DFT results

r²SCAN+rVV10 predicts that BaTl3 (P63/mmc) has a highest Drude plasma frequency along any direction of 4.83 eV and a ħω_p,max − ħω_p,min of 1.44 eV.
r²SCAN+rVV10 predicts that hexagonal Lu₅Pb₃ (P6₃/mcm) has a highest Drude plasma frequency along any direction of 2.08 eV and a ħω_p,max − ħω_p,min of 0.53 eV.
r²SCAN+rVV10 predicts that hexagonal La₂Rh₂I (P6₃/mmc) has a highest Drude plasma frequency along any direction of 2.45 eV and a plasma frequency anisotropy ω_p,mid/ω_p,min of 2.4.
r²SCAN+rVV10 predicts that tetragonal Ta₂ReTe₂ (I4/mmm) has a highest Drude plasma frequency along any direction of 5.14 eV and a mean in-plane plasma energy ħω_p of 5.14 eV.
r²SCAN+rVV10 predicts that orthorhombic PdPt₂In₃ (Cmmm) has a highest Drude plasma frequency along any direction of 8.91 eV and a ħω_p,max − ħω_p,min of 5.78 eV.
r²SCAN+rVV10 gives CrB-type niobium monoboride a highest Drude plasma frequency along any direction of 5.31 eV and a ħω_p,max − ħω_p,min of 1.09 eV.
r²SCAN+rVV10 predicts that Li9Al4 (C2/m) has a highest Drude plasma frequency along any direction of 4.73 eV and a ħω_p,max − ħω_p,min of 1.26 eV.
r²SCAN+rVV10 predicts that triclinic Rh₃Ga₅ (P1̄) has a highest Drude plasma frequency along any direction of 2.04 eV and a ħω_p,max − ħω_p,min of 0.40 eV.
r²SCAN+rVV10 predicts that orthorhombic Ta₇B₄C₄ (Immm) has a highest Drude plasma frequency along any direction of 4.82 eV and a ħω_p,max − ħω_p,min of 2.96 eV.
r²SCAN+rVV10 gives orthorhombic Fe₃PdPt₂ (Cmmm) a highest Drude plasma frequency along any direction of 6.50 eV and a majority-minus-minority spin difference in the squared Drude plasma frequency Δ(ω_p²) of 16.0 eV².
r²SCAN+rVV10 predicts that orthorhombic Lu₄PbC₂Sb (Pmma) has a highest Drude plasma frequency along any direction of 5.31 eV and a ħω_p,max − ħω_p,min of 3.94 eV.
r²SCAN+rVV10 predicts that LaCu4PO (P-3m1) has a highest Drude plasma frequency along any direction of 3.81 eV and a ħω_p,max − ħω_p,min of 3.05 eV.